DFT results

We ran HISS on the sulfur vacancy with an added hydrogen atom near the interface of amorphous HfO2 deposited on monolayer WS2 (d = 1.5 Å from interface 1 into ML WS2) (remark: one site in one model; the passivant doesn't stay bonded at the defect; its depth differs with its charge; the same calculation in HSE06 missed its lab check) and found that its CTL (+1/0) referenced to the VBM of single-layer WS2 is 1.31 eV and its CTL (0/-1) referenced to the VBM of single-layer WS2 is 2.01 eV.